DFT results

When an O atom (neighbours Ga at 1.86 Å (which has 4 O), Zn at 1.95 Å (4 O), In at 2.09 Å (4 O)) in melt-quenched amorphous InGaZnO4 (quench rate 270 K/ps) (no defects, quench #2, broadening = 1 eV, energy calibrated to expt. ZnO peak) is calculated with LAK with a full core hole on r²SCAN geometries (remark: such values missed their lab check; a learned potential made the glass), the O K-edge absorption onset at a cross section of 0.25 Mb is 532.24 eV, the intensity-weighted mean energy of the O K-edge absorption (528–548 eV) is 538.37 eV and the energy position E_max of the only O K-edge XAS maximum is 534.7 eV.